Calculated properties

According to r²SCAN+SOC, the point defect Si_Al (next to 6 Al, 4 Cu and 4 Rh) in RhCu₂Al₃ (P4/mmm, No. 123) (1 out of 12) has a substitution energy of 1.09 eV.
According to SCAN+rVV10, the point defect Ta_Nb (site 5 of 5) in ordered NbAs₀.₅P₀.₅ (C2, No. 5) (1 out of 16) (remark: doubtful: it includes the strain energy of another functional's geometry) has a substitution energy of 0.33 eV.
According to optB86b-vdW, the point defect Si_B (site 2 of 2) in β-HgB₄O₇ (1 out of 16) (remark: doubtful: it includes the strain energy of another functional's geometry) has a substitution energy of 0.17 eV.
At the PBEsol level, the point defect Zr_V in V₂SiO₅ (I4₁/amd, No. 141) (1 out of 8) shows a substitution energy of -2.29 eV.
According to PBEsol, the point defect Li_Cu (site 1 of 3) in Ca₄Cu₃Al (Pmm2, No. 25) (1 out of 12) has a substitution energy of 0.34 eV.
At the r2SCAN level, Cd substituting for Zn (next to 4 Au and 4 Zn) in ZrAuZn2 (F-43m) (1 in 16) shows a substitution energy of 0.13 eV.
According to r2SCAN, the point defect As_Te in ordered AgInSe₁.₅Te₀.₅ (C2, No. 5) (1 out of 4) has a substitution energy of 1.20 eV.
According to BEEF-vdW, the point defect Au_Pb in CsPbCl₂Br (Cmmm, No. 65) (1 out of 6) (remark: doubtful) has a substitution energy of 3.29 eV.
At the HSE06 level, In substituting for Au (8-fold site) in Ca2Au3Zn4Sn (C222) (1 in 9) shows a substitution energy of 0.50 eV.
According to PBEsol, the point defect In_Mg (4-fold site) in β′-Mg₉Si₅ (1 out of 18) has a substitution energy of 0.70 eV.
According to SevenNet-l3i5+D3(BJ) (machine-learned potential), N substituting for O in Li6UO6 (R-3m) (1 in 24) has a substitution energy of 5.09 eV.
According to HSE06, F substituting for N (site 1 of 2) in Zr3CN2 (P-6m2) (1 in 12) has a substitution energy of -0.35 eV.